| formula | symmetry | system | theory | remark | result |
|---|---|---|---|---|---|
| Sr$_{2}$SH$_{2}$ | P-3m1 | +4.5% [1-100]/[0001] shear strain | HSE06 | - | computed band gap 2.79 eV |
| CdTeO$_{4}$ | Pmn2$_{1}$ | - | PBEsol | - | bulk modulus 46 GPa |
| RbRuS2 | C2/c | at 4.5 GPa | PBEsol | doubtful: the average over energy may be far from the value at the Fermi level itself, and can even change the other way | density of states within about 0.2 eV of the Fermi level 0.530 states/eV per atom |
| CrOF2 | C2/c | - | r2SCAN | - | net magnetic moment 0.50 μB per atom |